Calculated properties

MgB₂C₂ (No. 64), compare: elements | RPBE | band gap in RPBE 1.05 eV
lithium metagermanate (Li₂GeO₃) (No. 15), compare: mixture | RPBE | band gap in RPBE 3.99 eV; vs measured: Li2GeO3 (phase not stated): optical gap = 6.0 eV (approximate value, photoluminescence)
ScFeP (Pnma), compare: mixture | RPBE | band gap in RPBE 0.00 eV
Sr₃Y₈CuF₃₂ (No. 8), compare: mixture | RPBE | band gap in RPBE 1.51 eV
Os3Ir2ZnSi4 (R-3m), compare: mixture | RPBE | band gap in RPBE 0.00 eV